{"formula": "orthorhombic Na3SbSe2S2", "sg": "Fmm2", "xc": "PET-OMat-S (machine-learned potential)", "remark": "doubtful: the cell and its end members may not have kept one structure", "formation energy referenced to the I-43m phases of Na3SbS4 and Na3SbSe4 [meV per atom]": -3.019}